Simulation summary

Formula & Space group & Case & Method & Remark & Result & measured \\
\hline
In2GaAlN4 & Imm2 & - & PBEsol+D3 & - & hole mass (harmonic mean over directions) 0.691 m_e & - \\
SrHfSe$_3$ & Cmcm, orthorhombic & - & r2SCAN & - & hole mass (harmonic mean over directions) 0.538 m_e & - \\
Co$_2$P$_2$O$_7$ & P2$_1$/c, monoclinic & - & r2SCAN & doubtful & hole mass (harmonic mean over directions) 9.165 m_e & - \\
YLuTa2N4O2 & Fmm2 & - & WC & - & hole mass (harmonic mean over directions) 0.322 m_e & - \\
CaNa2I4 & C2/m & - & r2SCAN & doubtful & hole mass (harmonic mean over directions) 1.097 m_e & - \\
BiSbTe & Pnma, orthorhombic & - & vdW-DF2 & - & hole mass (harmonic mean over directions) 0.204 m_e; shear modulus (Hill average) 8.62 GPa; Young's modulus (Hill average) 22.03 GPa; Poisson's ratio (Hill average) 0.277; longitudinal speed of sound in a polycrystal 2.102 km/s & - \\
Se & C222$_1$, orthorhombic & -3% uniaxial strain along [010] & rev-vdW-DF2 & - & hole mass (harmonic mean over directions) 0.752 m_e; energy relative to the unstrained cell 0.458 meV/atom; uniaxial stress, positive in tension -0.162 GPa & unstrained Se (trigonal, P3121): hole mass = 1.4 m_e (density-of-states) \\
Br2 Ca2 F1 H1 & P-4m2, No. 115 & - & r2SCAN & - & hole mass (harmonic mean over directions) 1.440 m_e & - \\
AcInOS$_2$ & P4/nmm, tetragonal & - & PBEsol & - & hole mass (harmonic mean over directions) 0.590 m_e & - \\
BeCu$_2$GeS$_4$ & Ama2, orthorhombic & - & LDA & - & hole mass (harmonic mean over directions) 0.383 m_e; energy relative to the I-4 order 30.24 meV/atom & - \\
Be2Si2P3As & P1 & P1 order with 58% unlike pairs & MGGAC & - & hole mass (harmonic mean over directions) 0.366 m_e & - \\
BaSrScFeO6 & #216 & - & PBEsol & not the ground state; doubtful: the gap is so narrow that the bands may be inverted & hole mass (harmonic mean over directions) 1.183 m_e & - \\